{"formula": "YBO₃(100) (Cmcm)/WSe₂(0001) (P6₃/mmc) interface", "xc": "r²SCAN+rVV10 with HSE06 band edges", "valence offset (film less substrate) [eV]": -1.79, "conduction offset (film less substrate) [eV]": 3.91}